Calculations on BaSc2P2 (I4/mmm) with r2SCAN+rVV10 yield a reflectivity at 450 nm of 31 %, a reflectivity at 550 nm of 27 %, a reflectivity at 633 nm of 26 % and a reflectivity at 650 nm of 25 %.
With r2SCAN meta-GGA, we obtain for SrMgPd (Pnma) a L* (CIELAB colour) of 83, a CIELAB a* of 0.00, a CIELAB b* of 8 and a colour coordinate C* (CIELAB) of 8.
With r2SCAN shifted to the HSE06 gap + SOC, we obtain for Cs₃PbGe₂Br₉ (#164) a RI (long-wavelength limit) of 2.50, an ε∞ of 6.26, a real part of the complex refractive index at 589 nm of 2.80, a Δn(λ → ∞) of 0.005, a birefringence Δn at 589 nm of 0.021 and a photon energy at which the direct absorption coefficient reaches 1 μm⁻¹ of 1.00 eV.
With r2SCAN meta-GGA, we obtain for Ba₃Pb₂(BO₃)₃Cl (#20) an occupation n_5p per Ba atom of 5.9, a Ba 5p-band center vs. VBM (occupied states) of -11.27 eV, an occupation n_6s per Pb atom of 1.8, a Pb 6s-band center vs. VBM (occupied states) of -5.68 eV, an occupation n_6p per Pb atom of 1.0 and a Pb 6p-band center vs. VBM (occupied states) of -3.21 eV.
Calculations on CrGeSbO6 (P42nm) with r2SCAN+U yield a modulus of elasticity in shear of 128 GPa, an E of 324 GPa, a Poisson's ratio of 0.27, a crystallographic density Dx of 6.15 g/cm³, an incompressibility K of 229 GPa and a Ranganathan–Ostoja-Starzewski anisotropy index of 1.3.
Calculations on ZrIrZn₁₁ (#12) with r2SCAN meta-GGA yield an electronic density of states N(EF) with SO coupling of 0.29 per eV per atom and a spin-orbit-corrected cohesive energy E_coh of 2.37 eV atom⁻¹.
Calculations on AgZnSb (#39) with r2SCAN meta-GGA yield a L* (CIELAB colour) of 78, a CIELAB a* of 0.00, a CIELAB b* of -1 and a colour coordinate C* (CIELAB) of 1.
With r2SCAN meta-GGA, we obtain for Y₂PtCuGa₄ (#38) an average QTAIM atomic volume of Y of 15.2 Å^3, an average QTAIM atomic volume of Pt of 24.4 Å^3, an average QTAIM atomic volume of Cu of 16.9 Å^3 and an average QTAIM atomic volume of Ga of 17.9 Å^3.
Calculations on BaMo₃O₁₀ (#14) with r2SCAN meta-GGA yield a main component Vzz of the EFG tensor at Ba of -10.2 ×10²¹ V/m², a η of the EFG at Ba of 0.30, an absolute value of eQV_zz/h at the barium nucleus of 58.3 MHz and a highest NQR transition frequency for Ba of 29.6 MHz.
Calculations on SrMgAu2Zn (I-4m2) with r2SCAN meta-GGA yield a modulus of elasticity in shear of 19.3 GPa, an E of 52.5 GPa, a Poisson's ratio of 0.36, a crystallographic density Dx of 8.51 g/cm³, an incompressibility K of 63.0 GPa and a Ranganathan–Ostoja-Starzewski anisotropy index of 0.38.
Calculations on Y₂MgIr₄Ga₃ (#115) with r2SCAN meta-GGA yield a L* (CIELAB colour) of 78, a CIELAB a* of 1, a CIELAB b* of -1 and a colour coordinate C* (CIELAB) of 1.
With r2SCAN+rVV10 shifted to the HSE06 gap, we obtain for BSe (#42) an a-axis refractive index at 589 nm of 2.77, a refractive index along the b axis at 589 nm of 2.32 and an index of refraction for c-polarized light (589 nm) of 2.77.